{"compound": "Han purple (BaCuSi₂O₆)", "space_group": "No. 139", "method": "HSE06", "theoretical smallest direct gap [eV]": 4.34}
{"compound": "CsFeGe₂O₆", "space_group": "No. 1", "method": "r²SCAN+U", "ΔEf [eV per atom]": -1.88}